DFT results

rev-vdW-DF2//r²SCAN+rVV10 predicts that CF3COOH adsorbed on bare Cu(111) surface (cell footprint 0.88 nm²) (remark: this method missed its lab check on desorption) has a molecular adsorption energy (negative if bound) of -0.40 eV.
r²SCAN+rVV10 gives the Au(111)/wz-AlN(0001)/Au(111) heterostructure under short-circuit conditions (8 cation layers, mismatch taken up by straining the fcc Au, abrupt interfaces, no domain walls, layers counted from the electrode the polarization points away from) (remark: not checked against measurements; the electrode is strained by up to 6.6%) an out-of-plane polar cation-anion offset in cation plane 7 of 0.57 Å and an out-of-plane polar cation-anion offset in cation plane 8 of 0.62 Å.